Computed values

rhombohedral perovskite lanthanum aluminate, Ag interstitial ($\mathrm{Ag_{i}}$); HSE06 (remark: a lower state may be missing; the guest may have taken a host atom's site; not converged with the cell's size; less sure for a partly filled d or f shell; r2SCAN misplaces the host's 4f levels; the host's gap may be too narrow; this method missed its lab check); (-1/+1) charge transition level above the VBM: 4.96 eV; (-1/+1) charge transition level below the CBM: 0.52 eV
GaAlSb$_2$ [P$\bar{4}$m2, no. 115], Cl substituting for Sb (ClSb), chemically ordered alloy; DD-RSH-CAM (remark: spin-orbit coupling matters here, and is left out); (0/+2) charge transition level above the VBM: 0.60 eV; (0/+2) charge transition level below the CBM: 0.57 eV
an adatom of B on free-standing monolayer 2H-MoTe2; r2SCAN+rVV10 (remark: the same atoms are lower as another defect; such values missed their lab check); (0/+1) charge transition level above the VBM: 0.58 eV; (0/+1) charge transition level below the CBM: 0.59 eV; CTL (+1/0) w.r.t. vacuum: -4.50 eV; (-1/0) charge transition level above the VBM: 1.23 eV; (-1/0) charge transition level below the CBM: -0.06 eV; CTL (0/-1) w.r.t. vacuum: -3.84 eV
HfSiO4 [I41/amd], interstitial Ta; DD-RSH-CAM (remark: a lower state may be missing; spin-orbit coupling matters here, and is left out; less sure for a partly filled d or f shell; a charge may not be stable; this method missed its lab check); (0/+1) charge transition level above the VBM: 6.51 eV; (0/+1) charge transition level below the CBM: 2.39 eV; (-1/0) charge transition level above the VBM: 6.51 eV; (-1/0) charge transition level below the CBM: 2.38 eV
HZO (HfZrO$_4$) [Pc, no. 7], Ta substituting for Hf (TaHf), total magnetization (μB): 0 for q = -3, 1 for q = -4; HSE06 (remark: the host itself traps this carrier about as well); (-4/-3) charge transition level above the VBM: 5.44 eV; (-4/-3) charge transition level below the CBM: 0.18 eV
2H-aluminum nitride, Re substituting for Al (ReAl), total magnetization (μB): 0 for q = +4, 1 for q = +3; DD-r2SCAN (remark: an unsure charge correction); (+3/+4) charge transition level above the VBM: 0.45 eV; (+3/+4) charge transition level below the CBM: 6.20 eV
Au adatom on a freestanding MoSi$_2$N$_4$ monolayer; r2SCAN+rVV10 (remark: such values missed their lab check); (0/+1) charge transition level above the VBM: -0.19 eV; (0/+1) charge transition level below the CBM: 2.10 eV; CTL (+1/0) w.r.t. vacuum: -5.66 eV; (-1/0) charge transition level above the VBM: 1.06 eV; (-1/0) charge transition level below the CBM: 0.84 eV; CTL (0/-1) w.r.t. vacuum: -4.41 eV
rhombohedral Sb2Te3 [R-3m], Br on Te's site, on the 3a site with 6 Sb neighbours at a mean 3.17 Å; r2SCAN+rVV10 with HSE06 band edges + a hydrogenic model with r2SCAN's band mass (remark: an unsure finite-size correction; spin-orbit coupling matters here, and is left out; this method missed its lab check); (0/+1) charge transition level above the VBM: 0.43 eV; (0/+1) charge transition level below the CBM: 0.00 eV
galena (lead sulfide) [Fm$\bar{3}$m, no. 225], K substituting for Pb (KPb); HSE06 + a hydrogenic model with r2SCAN's band mass (remark: spin-orbit coupling matters here, and is left out; this method missed its lab check); (-1/0) charge transition level above the VBM: 0.00 eV; (-1/0) charge transition level below the CBM: 0.80 eV
extra Ir atom in organosilicate glass (SiCOH) with one methyl group to each Si, averaged over the lowest-energy site in each cell; DD-PBE0 on r2SCAN geometries (remark: not checked against measurements; the glass is a bond-switching model); (0/+1) charge transition level above the VBM: 4.55 eV; (-1/0) charge transition level above the VBM: 5.97 eV
luzonite Ga$_3$AlAs$_4$ [P$\bar{4}$3m, no. 215], Sn substituting for As (SnAs), chemically ordered alloy; r2SCAN with HSE06 band edges (remark: a charge may not be stable; this method missed its lab check); (0/+1) charge transition level above the VBM: 0.11 eV; (0/+1) charge transition level below the CBM: 1.57 eV
rock-salt magnesium oxide, Nb substituting for Mg (NbMg), total magnetization (μB): 0 for q = +3, 1 for q = +2; HSE06; (+2/+3) charge transition level above the VBM: 2.65 eV; (+2/+3) charge transition level below the CBM: 3.89 eV
3C-gallium phosphide, native Ga interstitial ($\mathrm{Ga_{i}}$), total magnetization (μB): 0 for q = +1, 1 for q = 0; HISS (remark: one charge is never the lowest (negative U); this method missed its lab check); (0/+1) charge transition level above the VBM: 2.31 eV; (0/+1) charge transition level below the CBM: 0.23 eV
α-alumina, As substituting for O (AsO), total magnetization (μB): 1 for q = +2, 0 for q = +1; DD-r2SCAN (remark: one charge is never the lowest (negative U)); (+1/+2) charge transition level above the VBM: 4.07 eV; (+1/+2) charge transition level below the CBM: 6.08 eV
alpha-bismuth selenide, Ti substituting for Bi (TiBi); DD-RSH-CAM (remark: spin-orbit coupling matters here, and is left out; less sure for a partly filled d or f shell; this method missed its lab check); (0/+1) charge transition level above the VBM: 0.27 eV; (0/+1) charge transition level below the CBM: 0.48 eV
Fe on W's site beside O on Se's site in free-standing monolayer 2H-WSe2; rev-vdW-DF2 (remark: such values missed their lab check); (-1/0) charge transition level above the VBM: 1.23 eV; (-1/0) charge transition level below the CBM: 0.37 eV; CTL (0/-1) w.r.t. vacuum: -4.09 eV; (-2/-1) charge transition level above the VBM: 2.04 eV; (-2/-1) charge transition level below the CBM: -0.44 eV; CTL (-1/-2) w.r.t. vacuum: -3.27 eV
ScAl$_7$N$_8$ [Cm, no. 8], Ir substituting for Al (IrAl), ordered compound, not a random alloy, Wyckoff site 2a, 4 × N at d$_{avg}$ = 1.91 Å; r2SCAN with HSE06 band edges (remark: spin-orbit coupling matters here, and is left out; less sure for a partly filled d or f shell; an unsure finite-size correction; the host's gap may be too narrow); (-3/-2) charge transition level above the VBM: 4.77 eV; (-3/-2) charge transition level below the CBM: 0.58 eV
MgZn7Se8 [F-43m], interstitial As, an ordered alloy; HSE06 (remark: a lower state may be missing; a charge may not be stable; the host's gap may be too narrow; this method missed its lab check); (0/+1) charge transition level above the VBM: 1.53 eV; (0/+1) charge transition level below the CBM: 0.97 eV; (-1/0) charge transition level above the VBM: 1.74 eV; (-1/0) charge transition level below the CBM: 0.75 eV
Ga3AlP4 [P-43m], Ir on Ga's site, an ordered alloy; r2SCAN with HSE06 band edges (remark: spin-orbit coupling matters here, and is left out; less sure for a partly filled d or f shell; a charge may not be stable); (-2/-1) charge transition level above the VBM: 2.10 eV; (-2/-1) charge transition level below the CBM: 0.19 eV
extra Ge atom in phosphosilicate glass with one P to eight Si, averaged over the lowest-energy site in each cell; PBEsol on r2SCAN geometries (remark: not checked against measurements; the glass is a bond-switching model; inside a band); (+2/+3) charge transition level above the VBM: -1.39 eV
α-quartz SiO2 [P3221], F on O's site next to Mg on Si's site, net spin 1 μB at charge +2 and 0 μB at charge +1; HSE06 (remark: it has rearranged away from the named sites); (+1/+2) charge transition level above the VBM: 0.51 eV; (+1/+2) charge transition level below the CBM: 7.31 eV
ZrSiO4 [I41/amd], In on Si's site; HSE06 (remark: the carriers may be the host's own; a charge may not be stable; the host's gap may be too narrow; not checked against measurements); (-3/-1) charge transition level above the VBM: 5.98 eV; (-3/-1) charge transition level below the CBM: 0.48 eV
beta-Si3N4 [P63/m], Hf on Si's site next to Si on N's site, in its lowest form at each charge; HSE06 (remark: the pair may not be bound; not checked against measurements); (-1/0) charge transition level above the VBM: 3.37 eV; pressure coefficient of the energy separation from the VBM up to the (0/-1) level: 0 meV/GPa; pressure coefficient of the energy separation from the (0/-1) level up to the CBM: 14 meV/GPa
wurtzite beryllium oxide [P6$_3$mc, no. 186], Ir substituting for Be (IrBe); DD-RSH-CAM (remark: spin-orbit coupling matters here, and is left out; less sure for a partly filled d or f shell; an unsure finite-size correction; the host's gap may be too wide); (-5/-3) charge transition level above the VBM: 9.80 eV; (-5/-3) charge transition level below the CBM: 1.86 eV
MgZnSe2 [P-4m2], Al on Mg's site, an ordered alloy; r2SCAN+rVV10 with HSE06 band edges + a hydrogenic model with r2SCAN's band mass (remark: the host's gap may be too narrow; this method missed its lab check); (0/+1) charge transition level above the VBM: 2.90 eV; (0/+1) charge transition level below the CBM: 0.04 eV
Bi$_3$SbTe$_6$ [R$\bar{3}$m, no. 166], Si substituting for Te (SiTe), ordered alloy, Wyckoff 6c, site NN: 3 Bi, d$_{avg}$ = 3.07 Å; r2SCAN+rVV10 with HSE06 band edges (remark: a charge may not be stable; spin-orbit coupling matters here, and is left out; this method missed its lab check); (0/+4) charge transition level above the VBM: 0.13 eV; (0/+4) charge transition level below the CBM: 0.57 eV
tetragonal lead titanate [P4mm, no. 99], Au interstitial ($\mathrm{Au_{i}}$); G0W0@r2SCAN + r2SCAN relaxation energies (remark: a lower state may be missing; spin-orbit coupling matters here, and is left out; less sure for a partly filled d or f shell; the host's gap is unsure; not converged with the cell's size; not checked against measurements); (+1/+3) charge transition level above the VBM: 1.34 eV
Si2N2O [Cmc21], Co on Si's site, net spin 4 μB at charge -1 and 3 μB at charge -2; DD-r2SCAN; (-2/-1) charge transition level above the VBM: 4.24 eV; (-2/-1) charge transition level below the CBM: 3.81 eV
diamond cubic Si [Fd-3m], Ga on Si's site next to interstitial Cr, net spin 4 μB at charge +1 and 5 μB at charge 0; r²SCAN (remark: this method missed its lab check); (0/+1) charge transition level above the VBM: 0.11 eV; (0/+1) charge transition level below the CBM: 0.66 eV
bixbyite In2O3 [Ia-3], N on O's site, net spin 0 μB at charge +1 and 1 μB at charge 0; HISS (remark: one charge is never the lowest (negative U); this method missed its lab check); (0/+1) charge transition level above the VBM: 1.83 eV; (0/+1) charge transition level below the CBM: 1.72 eV
B-Nb2O5 [C2/c], Ir on Nb's site; r2SCAN with HSE06 band edges (remark: spin-orbit coupling matters here, and is left out; less sure for a partly filled d or f shell; a charge may not be stable; the host's gap is unsure); (+2/+3) charge transition level above the VBM: 1.01 eV; (+2/+3) charge transition level below the CBM: 3.05 eV; (+1/+2) charge transition level above the VBM: 1.18 eV; (+1/+2) charge transition level below the CBM: 2.88 eV; (-1/0) charge transition level above the VBM: 2.36 eV; (-1/0) charge transition level below the CBM: 1.70 eV
Mg$_3$CdTe$_4$ [P$\bar{4}$3m, no. 215], C interstitial ($\mathrm{C_{i}}$), chemically ordered alloy; r2SCAN+rVV10 with HSE06 band edges (remark: a lower state may be missing; spin-orbit coupling matters here, and is left out; the host's gap may be too narrow); (0/+1) charge transition level above the VBM: 0.79 eV; (0/+1) charge transition level below the CBM: 1.96 eV; (-1/0) charge transition level above the VBM: 1.98 eV; (-1/0) charge transition level below the CBM: 0.77 eV